Calculated properties

Q: What does r²SCAN give for Ni2Pd (space group No. 139)?
A: The absorptive part ε2 of the interband dielectric function averaged from 800 to 2500 nm is 47.

Q: What does r²SCAN give for Y2NbC2 (space group C2/c)?
A: The absorptive part ε2 of the interband dielectric function averaged from 800 to 2500 nm is 23.

Q: What does r²SCAN+rVV10 give for La4GeTeSe2 (space group No. 10)?
A: The absorptive part ε2 of the interband dielectric function averaged from 800 to 2500 nm is 5.3.

Task: estimate the r²SCAN result for V2GaC (space group No. 194).
Answer: absorptive part ε2 of the interband dielectric function averaged from 800 to 2500 nm 25

Q: What does r²SCAN give for Rh2ZnSn (space group No. 123)?
A: The absorptive part ε2 of the interband dielectric function averaged from 800 to 2500 nm is 22.

Task: estimate the r²SCAN result for Sr3Pd7B2 (space group No. 166).
Answer: absorptive part ε2 of the interband dielectric function averaged from 800 to 2500 nm 35

Task: estimate the r²SCAN result for Sc2Nb2C3 (space group No. 12).
Answer: absorptive part ε2 of the interband dielectric function averaged from 800 to 2500 nm 24

Q: What does r²SCAN give for Cu2Au4AlSn (space group R-3m)?
A: The absorptive part ε2 of the interband dielectric function averaged from 800 to 2500 nm is 35.

Task: estimate the r²SCAN result for Sc5In2Bi (space group I4/mcm).
Answer: absorptive part ε2 of the interband dielectric function averaged from 800 to 2500 nm 30

Task: estimate the r²SCAN result for LaPdAl2Ge (space group No. 107).
Answer: absorptive part ε2 of the interband dielectric function averaged from 800 to 2500 nm 29

Q: What does r²SCAN give for La2Ir4Ge3P (space group No. 115)?
A: The absorptive part ε2 of the interband dielectric function averaged from 800 to 2500 nm is 34.

Q: What does r²SCAN give for HfNiAuAl (space group No. 164)?
A: The absorptive part ε2 of the interband dielectric function averaged from 800 to 2500 nm is 24.

Task: estimate the r²SCAN result for Sc2Cu2Sb (space group No. 127).
Answer: absorptive part ε2 of the interband dielectric function averaged from 800 to 2500 nm 31

Q: What does r²SCAN give for CoNi2Pt (space group P4/mmm)?
A: The absorptive part ε2 of the interband dielectric function averaged from 800 to 2500 nm is 36.

Q: What does r²SCAN give for Pt2RhS4 (space group No. 74)?
A: The absorptive part ε2 of the interband dielectric function averaged from 800 to 2500 nm is 12.

Q: What does r²SCAN give for La2NiPdC (space group No. 123)?
A: The absorptive part ε2 of the interband dielectric function averaged from 800 to 2500 nm is 20.

Q: What does r²SCAN+rVV10 give for LaZrSb2 (space group R-3m)?
A: The absorptive part ε2 of the interband dielectric function averaged from 800 to 2500 nm is 11.

Task: estimate the r²SCAN result for Hf2WAu (space group No. 123).
Answer: absorptive part ε2 of the interband dielectric function averaged from 800 to 2500 nm 28

Task: estimate the r²SCAN result for Sc8CTe4Se3 (space group No. 166).
Answer: absorptive part ε2 of the interband dielectric function averaged from 800 to 2500 nm 19

Task: estimate the r²SCAN result for TiPdAl5 (space group P4/mmm).
Answer: absorptive part ε2 of the interband dielectric function averaged from 800 to 2500 nm 23

Task: estimate the r²SCAN result for Y3IrGa3Sn2 (space group No. 189).
Answer: absorptive part ε2 of the interband dielectric function averaged from 800 to 2500 nm 12

Task: estimate the r²SCAN result for MnPd2Zn (space group No. 139).
Answer: absorptive part ε2 of the interband dielectric function averaged from 800 to 2500 nm 44

Task: estimate the r²SCAN+rVV10 result for Ag2GeSbTe4 (space group P2/m).
Answer: absorptive part ε2 of the interband dielectric function averaged from 800 to 2500 nm 16

Q: What does r²SCAN give for YCuGe2 (space group P21/m)?
A: The absorptive part ε2 of the interband dielectric function averaged from 800 to 2500 nm is 38.

Task: estimate the r²SCAN result for YbGa2Ge3 (space group Cmc21).
Answer: absorptive part ε2 of the interband dielectric function averaged from 800 to 2500 nm 12

Task: estimate the r²SCAN result for Sc3GaO (space group No. 12).
Answer: absorptive part ε2 of the interband dielectric function averaged from 800 to 2500 nm 26

Task: estimate the r²SCAN result for HfRh5In4 (space group No. 123).
Answer: absorptive part ε2 of the interband dielectric function averaged from 800 to 2500 nm 28

Task: estimate the r²SCAN result for MoIr2Al8 (space group No. 71).
Answer: absorptive part ε2 of the interband dielectric function averaged from 800 to 2500 nm 15

Task: estimate the r²SCAN result for Gd3NiSi2 (space group No. 62).
Answer: absorptive part ε2 of the interband dielectric function averaged from 800 to 2500 nm 24

Task: estimate the r²SCAN+rVV10 result for La4RhPS2 (space group No. 10).
Answer: absorptive part ε2 of the interband dielectric function averaged from 800 to 2500 nm 12

Task: estimate the r²SCAN result for VMnSi4 (space group No. 12).
Answer: absorptive part ε2 of the interband dielectric function averaged from 800 to 2500 nm 14

Q: What does r²SCAN give for YPd4AuAl2 (space group No. 139)?
A: The absorptive part ε2 of the interband dielectric function averaged from 800 to 2500 nm is 31.